DFT results

formula  space group  functional  result
SnLiCsS2  C2/m  PBEsol  hole mass (harmonic mean over directions) 1.786 m_e; shear modulus (Hill average) 7.95 GPa; Young's modulus (Hill average) 20.37 GPa; highest zone-centre vibration of the computed cell 425.0 cm⁻¹; Poisson's ratio (Hill average) 0.282; longitudinal speed of sound in a polycrystal 2.608 km/s
Zr3Pt  Pm-3n  HSE06  volume 20 Å³ per atom